Computed values

[PBE0-D3(BJ)//ωB97X-D3(BJ)] gas-phase dissociative electron attachment e⁻ + BHEt2 → BHEt⁻ + C2H5 (remark: not checked against measurements; a ground state's spin is unsure): 0 K thermochemical limit for the reaction = 4.13 eV